[r2SCAN+rVV10] α-cristobalite SiO2(101) with 4.9 single silanols per nm², band of the antisymmetric C-H stretch of CH3 bonded to O (2 modes per cell) at the reacting site after the step O-HfCl3* + MeOH → O-HfCl2(OMe)* + HCl (earlier: HfCl4 binds at O-H and loses Cl as HCl), 1.6 nm² cell (remark: the product may have lower forms): mean length of the stretching bonds = 1.094 Å, Cartesian force constant between the bond's two atoms (along the bond) = 29.7 eV/Å²